Computed values

crystal, space group, functional, result
rutile MgF2, P42/mnm, the RPA on two polymorphs, change in the energy above the starting phase on going from DFT to RPA 0.0 meV per atom; E_RPA − E_RPA(start) 0.0 meV per atom; RPA lowering of the energy relative to the starting structure 0.0 meV per atom
Tm2S3, Pnma, the RPA on two polymorphs, change in the energy above the starting phase on going from DFT to RPA 0.0 meV per atom; E_RPA − E_RPA(start) 0.0 meV per atom